[HSE06] Cd2OSe in P4/nmm: theoretical E_gap = 0.51 eV